First-principles data

rev-vdW-DF2 predicts that Pd on Se's site in free-standing monolayer 2H-MoSe2 has a stable defect charge q (E_F = midgap) of 0.00 e.

PBEsol ΔSCF on r2SCAN+rVV10 geometries gives an F atom (bonded to C; one of 3 alike) of intact adsorbed CF3COOH on surface of dried amorphous SiO2, with exposed Si atoms under strain and 1.4 free OH per square nanometre (coverage 0.69 per nm²) (remark: its lab check passed, but had no case like this; one small patch, and a learned potential made the glass; the surface is metastable, as it has a lower form; at best metastable, as a reacted form is lower) a binding energy E_b of the fluorine 1s level with respect to the vacuum level of the surface without adsorbates (calibrated to one measured line) of 695.20 eV.

r2SCAN meta-GGA predicts that one extra H2O molecule (intact or dissociated into two OH groups) in amorphous In-Ga-Zn-O (In:Ga:Zn = 4:2:3) (Fermi level at the conduction band minimum, against water vapour) (remark: a learned potential made the glass; not checked against measurements, and a related check on crystals missed; without dispersion) has a standard deviation over sites beside voids of the formation energy (charge 0, as two hydroxyls) of 0.34 eV and a standard deviation over sites beside voids of the formation energy (charge 0, as a whole molecule) of 0.24 eV.

PBE0-D3(BJ) gives gaseous SiEt(OMe)3 a molecular dipole of 1.09 D, an energy of the highest occupied molecular orbital of -7.84 eV, a calculated HOMO-LUMO separation of 7.66 eV, a zero-point vibrational energy (ZPVE) of 510.4 kJ/mol, a molar entropy under standard conditions of pressure, 298 K of 491 J/(mol K) and a harmonic ν̃ of the most intense IR band of 1147 cm^-1.

PBEsol on r2SCAN+rVV10 geometries predicts that an unsupported (011) nanosheet comprising 8 cationic layers of orthorhombic Pca21-Hf0.5Zr0.5O2 (polar axis c, Hf and Zr in alternate planes, with 1 × (F⁻ added on the positive face and H⁺ added on the negative face) per 37 Å² cell) (remark: not checked against measurements; sensitive to the arrangement of H) has a vacuum level offset ΔE_vac (positive polar face minus negative polar face) of 2.33 eV.

transition-state theory on rev-vdW-DF2//r2SCAN+rVV10 (no better than guessing on published processes) gives the initial uptake of bis(cyclopentadienyl)dihydridomolybdenum with no inhibitor on bare TiN(100) versus amorphous SiO2 with 4.1 OH per nm² (precursor at 10 Pa) (remark: this method missed its lab check on sticking probabilities; first steps on ideal surfaces, not a film's selectivity; one patch of a glass that a learned potential made; the limits are for a further step that takes 1 s or no time; the slab has a lower form; this approach missed its lab check on selectivity; uptake on SiO2 may be too high; uptake on TiN(100) may be too high) a lower limit of log10(uptake rate on TiN(100) / uptake rate on SiO2) at 150 °C of 4.5, a lower limit of log10(uptake rate on TiN(100) / uptake rate on SiO2) at 250 °C of 4.4, a lower limit of log10(uptake rate on TiN(100) / uptake rate on SiO2) at 350 °C of 4.3, an upper end of the estimated range of log10 of the TiN(100)-to-SiO2 uptake rate ratio at 150 °C of 7.5, an upper end of the estimated range of log10 of the TiN(100)-to-SiO2 uptake rate ratio at 250 °C of 6.8 and an upper end of the estimated range of log10 of the TiN(100)-to-SiO2 uptake rate ratio at 350 °C of 6.5.

rev-vdW-DF2 gives CHOH adsorbed on Al/Ni-terminated NiAl(110) a nearest-neighbour C_ads–Ni_surf distance of 1.94 Å, a nearest-neighbour C_ads–Al_surf distance of 2.01 Å, a nearest-neighbour O_ads–Al_surf distance of 1.93 Å, an intra-adsorbate C–H bond length of 1.10 Å, an intra-adsorbate C–O bond length of 1.54 Å and an intra-adsorbate O–H bond length of 0.98 Å.

ωB97X-D3(BJ) predicts that the gas-phase encounter complex of HfCl4 and Si(CH3)(OSiH3)3 leading to Hf(CH3)Cl3 and SiCl(OSiH3)3 (singlet; second reactant: a molecular model of a methyl; surface modeled: a low-k organosilicate) has a Si–Cl distance (bond formed in the reaction) of 3.41 Å and a Mayer bond order (MBO) of the Si–Cl bond created during the reaction of 0.04.

r2SCAN meta-GGA predicts that an In atom (bonded to 5 O; 2.77 Å from the defect) at interstitial H (charge +1; as a hydroxyl; nearest metals Ga at 2.7 Å, In at 2.8 Å, In at 2.8 Å, In at 2.8 Å and Zn at 2.9 Å) in a-InGaZnO (In:Ga:Zn = 3:1:2) (remark: such values missed their lab check, which had only other elements; a learned potential made the glass; includes a lasting rearrangement of the glass) has a quadrupole coupling constant C_Q of ¹¹⁵In of 144 MHz and a quadrupolar asymmetry parameter η_Q of 0.64.

rev-vdW-DF2 gives a 2-atom Al cluster on the bare α-Al2O3(0001) surface (lowest form found, unreacted with the surface) (remark: the same calculation in r2SCAN+rVV10 missed its lab check) an energy released per atom when isolated adatoms aggregate into the cluster (positive if exothermic) of -0.01 eV, a binding energy of one atom to the rest of the adsorbed cluster, relative to an isolated adatom (positive if bound) of -0.02 eV, a formation energy per atom relative to the bulk metal of 0.73 eV and a cluster binding energy per atom with respect to atoms in vacuum (> 0 if bound) of 2.61 eV.

PBEsol on rescaled r2SCAN geometries gives a freestanding 1.11-nm-thick (100)-oriented thin film of iridium monosilicide (IrSi) [Pnma, No. 62] (12 atomic layers, both faces Si-terminated and cut 1.00 Å above the next Ir layer) (remark: this method missed its lab check on elements' work functions) an electron work function of 5.00 eV.

r2SCAN+rVV10 gives an m-ZrO2 (011) slab in vacuum (P21/c, 8 cation layers) (with 1 × (3 O replaced by 2 N) on each face per 38 Å² cell) (remark: not checked against measurements) a cation Bader charge averaged over cation layer 1 on both sides (layer 1 = outermost) of 2.47 e, a cation Bader charge averaged over cation layer 2 on both sides (layer 1 = outermost) of 2.56 e, a cation Bader charge averaged over cation layer 3 on both sides (layer 1 = outermost) of 2.66 e and a cation Bader charge averaged over cation layer 4 on both sides (layer 1 = outermost) of 2.67 e.

LAK on r2SCAN geometries predicts that an O atom (bonded to 1 In and 3 Zn at 1.89 to 2.48 Å) in a-InGaZnO (In:Ga:Zn = 1:1:4) (defect-free, quenched sample 4) (remark: such values missed their lab check; a learned potential made the glass) has a ¹⁷O NMR quadrupolar coupling parameter C_Q of 3.53 MHz.

r2SCAN+rVV10 predicts that Al0.83Sc0.17N (wurtzite), Ga content 50% of cation sites (stress-free, one quasi-random Ga24Al16Sc8N48 cell) has a unit-cell edge length a of 3.210 Å and a c-axis lattice constant of 5.130 Å.

transition-state theory on RPBE//r2SCAN+rVV10 gives the etch step (*Si)GeHF2 + H2O(g) → *SiH + GeHF2(OH)(g) (H2O breaking the last Ge-Si back bond) on Si(111):H with one H per top Si (1.15 nm² cell) (remark: r2SCAN+rVV10 missed its lab check on barriers) a log10 r (r in s⁻¹ per free site) from the gas phase at 1 Torr, 25 °C of -29.2, a log10 r (r in s⁻¹ per free site) from the gas phase at 1 Torr, 250 °C of -15.6 and a log10 r (r in s⁻¹ per free site) from the gas phase at 1 Torr, 600 °C of -8.2.

transition-state theory on r2SCAN+rVV10 predicts that one Kr atom in SiBCN glass (H atomic fraction 8%, model stoichiometry Si28B24N54C8H10) (at one cell's bottleneck, in a ring of 5 Si, 4 B, 1 C and 8 N atoms, centred 1.68 Å from the nearest atom of the undisturbed glass, closest contact Kr to H 1.94 Å) (remark: not checked against measurements; the glass is a bond-switching model; uncertain by an order of magnitude or more; a real film may be far more permeable) has a log10 P at 200 °C for that cell (dilute-gas permeability P in mol/(m·s·Pa)) of -26.2 and a log10 P at 400 °C for that cell (dilute-gas permeability P in mol/(m·s·Pa)) of -22.7.

HSE06 hybrid DFT predicts that Mg at the Si position (MgSi) in 4H-silicon carbide [P63mc, No. 186] (in its lowest form at each charge) (remark: not checked against measurements) has a relaxation volume in charge state 0 of 7.5 Å³, a strain derivative of the formation energy in charge state 0 under tensile biaxial strain in the (001) plane of -149 meV/% and a strain coefficient of the formation energy for uniaxial stress along [100], tension positive, charge state q = 0 of -59 meV/%.

ωB97X-D3(BJ) predicts that gaseous Ir(OMe)⁺ (quartet, cation of: methoxoiridium) has an energy of zero-point vibrations of 1.113 eV, a harmonic frequency of the softest vibrational mode of 42 cm^-1 and a harmonic wavenumber of the highest-frequency mode of 3169 cm^-1.

r2SCAN+rVV10 predicts that a C atom (in C2H5; bonded to 2 H and C, and to 2 Ru of the surface) of the adsorbed product of the step ZnEt2 → ZnEt* + Et* on (2×2)-O/Ru(0001) (0.25 ML, hcp hollow) (coverage 0.99 per nm²) (remark: the product may have lower forms) has a minimum C–H bond length of 1.09 Å, a longest C-H bond distance of 1.12 Å, a d(C–C) of 1.51 Å, a length of the shortest bond from carbon to surface ruthenium of 2.18 Å, a longest adsorbate–surface C–Ru bond of 2.39 Å and a height z (z = 0 at the top heavy atom of the adsorbate-free surface) of 0.8 Å.

HSE06 on r2SCAN+rVV10 geometries predicts that polar orthorhombic (Pca21) HfO2 with La on 12.5% of the cation sites and Nb on 12.5% of the cation sites (stress-free, one quasi-random Hf24La4Nb4O64 cell, uniform polarization reversal with oxygen crossing the cation planes, through Pbcm) (remark: not checked against measurements) has a transition-state energy for polarization switching, relative to the initial polar state of 142.6 meV per formula unit.

rev-vdW-DF2 predicts that MoHF4* dissociation to MoF4* + H* at the (110) surface of molybdenum (remark: this method missed its lab check) has an E_a from the adsorbed reactant of 0.03 eV.

r2SCAN ΔSCF on r2SCAN+rVV10 geometries gives a Si atom (in C3H9Si; bonded to 3 C, and to O of the surface) of the adsorbed product of the step O-H* + SiMe3(NMe2) → O-SiMe3* + HNMe2 on GaAs(110), with one OH on each top Ga and one H on each top As (coverage 0.74 per nm²) (remark: its lab check passed, but had no case like this; the surface is metastable, as it has a lower form; the product may have lower forms) a binding energy E_b of the silicon 2p3/2 level with respect to the vacuum level of the surface without adsorbates (calibrated to one measured line) of 105.09 eV.

PBE0-D3(BJ)//ωB97X-D3(BJ) gives the gas-phase dissociative ionization e⁻ + BMe3(PH3) → BMe3⁺ + PH3 + 2 e⁻ (remark: not checked against measurements) a thermodynamic energy threshold E_thr at 0 K of 9.76 eV.

r2SCAN meta-GGA gives a complex of N at the O position and P at the Si position (NO–PSi) in hafnium silicate (HfSiO4) [I41/amd, No. 141] (charge -2, Cs symmetry, local vibrational mode: the 2nd highest of 3, in a phonon gap) (remark: its lab check passed, but had no case like this) a harmonic wavenumber ν̃ of 784 cm^-1.

r2SCAN meta-GGA gives Cl on O's site in amorphous Ga-Zn oxide (Ga:Zn = 5:1) (at an O site originally bonded to Ga at 1.83 Å, Ga at 1.84 Å, Ga at 1.92 Å) (remark: a learned potential made the glass; not checked against measurements; one site in one model; the ion has left its site, so it's more like an interstitial near a neutral vacancy) a charge-state transition level (+1/-1) under the CBM of -0.42 eV.

scalar-relativistic LDA predicts that a free pair of neutral tin and tellurium atoms (lowest electronic state found, relative to the separate atoms) (remark: not checked against measurements) has a two-body interaction energy at 0.8 Å separation of 735.2 eV, a two-body interaction energy at 0.9 Å separation of 467.8 eV, a two-body interaction energy at 1 Å separation of 295.4 eV, a two-body interaction energy at 1.1 Å separation of 187.4 eV, a two-body interaction energy at 1.2 Å separation of 120.3 eV and a two-body interaction energy at 1.3 Å separation of 77.97 eV.

transition-state theory on RPBE//r2SCAN+rVV10 gives the reaction GeH4(g) + Cl* → GeH3* + HCl(g) (exchange with a surface group; the two bonds swap partners) at a surface Ge atom on Cl/Ge(110) (1.36 nm² cell) (remark: not checked against measurements; includes the strain of a crowded layer) a log10 r (r in s⁻¹ per free site), from the gas phase at 1 Torr and 300 °C of -24.9, a log10 r (r in s⁻¹ per free site), from the gas phase at 1 Torr and 400 °C of -20.7 and a log10 r (r in s⁻¹ per free site), from the gas phase at 1 Torr and 500 °C of -17.6.

rev-vdW-DF2 predicts that substitutional Cu at a top-layer Si site of the Si-terminated ZrSi2(021) surface (axes c < a < b) (remark: this method missed its lab check on pure metals; reference state: run without spin, though it may be magnetic) has a segregation energy E_seg with respect to the same type of site at a depth of 5.6 Å (negative if this site is favoured) of 0.15 eV.

rev-vdW-DF2 predicts that the bond scission of adsorbed CH3NCNCH2 that gives CH3NCN* and CH2* on the Si-terminated (111) surface of CoSi2 has a length of the breaking C-N bond in the transition state of 2.13 Å, a rigid-slab imaginary frequency at the first-order saddle point, given as a positive number of 292 cm^-1, a net Bader charge of the adsorbate at the transition state of -1.86 e and a ΔE_ZPE‡ for the forward reaction of -0.09 eV.

r2SCAN meta-GGA gives a complex of La at the Hf position and a vacancy on the O sublattice (LaHf–VO) in baddeleyite-type hafnium oxide (on the O site with 3 Hf neighbours at a mean 2.08 Å, net spin 0 μB at charge +1 and 1 μB at charge 0) (remark: such barriers missed their lab check, and real ones can be far lower) an activation barrier for capture of an electron at charge +1, Marcus model of 0.01 eV.

HISS predicts that an O vacancy near the interface of Hf0.5Zr0.5O2/SiO2 on Si(001) (3.7 Å into the amorphous Hf0.5Zr0.5O2 from interface 3, the second interface of SiO2 with Hf0.5Zr0.5O2, at a site bonded to 2 Hf + 1 Zr) (remark: one site in one model; a metastable level in HSE06; not converged with the cell's size; the same calculation in HSE06 missed its lab check) has a thermodynamic charge-state transition energy (+1/0) from the top of the silicon valence band of 0.67 eV.

HISS + transition-state theory with r2SCAN prefactors predicts that H interstitial in amorphous In-Ga-Zn-O (In:Ga:Zn = 3:1:1) (168-atom sample no. 8) (remark: a learned potential made the glass; the activation energy is too high, to judge by measurements; the highest saddle's energy is only estimated) has a log₁₀ D_q (cm² s⁻¹), q = +1, at 100 °C of -21.5, a log₁₀ D_q (cm² s⁻¹), q = +1, at 200 °C of -17.0, a log₁₀ D_q (cm² s⁻¹), q = +1, at 300 °C of -14.1 and a log₁₀ D_q (cm² s⁻¹), q = +1, at 400 °C of -12.0.